DFT results

We ran HSE on L12 TiIr₃ (Pm3̄m) (P = 20 GPa) and found that its electronic density of states near the Fermi level (within about 0.2 eV) is 0.454 states/eV per atom and its mean magnitude of the group velocity on the Fermi surface is 6.137 10⁵ m/s.
We ran MACE-MPA-0+D3(BJ) (machine-learned potential) on Cd₃Mg₂Se₂Te₃ (R3m) and found that its bulk modulus K is 42 GPa.